According to r2SCAN+SOC, neutral antisite Rh on the Sn sublattice in orthorhombic SnPdPtRh (Pmmm) (32-atom supercell, referenced to the pure elements) (remark: doubtful: it includes the strain energy of another functional's geometry) has a formation energy of 2.32 eV.
At the DFT (r2SCAN) level, a neutral Ca-on-Pt antisite in Ca3Pt2Ga9 (C2/m) (28-atom cell, from the pure elements) shows a formation energy of 1.96 eV.
At the hybrid DFT (HSE06) level, neutral antisite P on the In sublattice (site 2 of 4) in monoclinic Ga$_{2}$In$_{2}$PAs$_{3}$ (Pm) (32-atom supercell, referenced to the pure elements) (remark: doubtful: it includes the strain energy of another functional's geometry) shows a formation energy of 2.66 eV.
At the hybrid DFT (HSE06) level, a neutral He interstitial in orthorhombic RbCO$_{2}$ (Pbam) (32-atom supercell, referenced to the pure elements) shows a formation energy of 0.47 eV.